Simulation summary

We ran r2SCAN+U on V2OF5 (P1) and found that its TC is 30 K, its mean-field ordering temperature is 253 K, its Weiss constant θ is 194 K and its energy width of the spin-wave spectrum is 194 meV.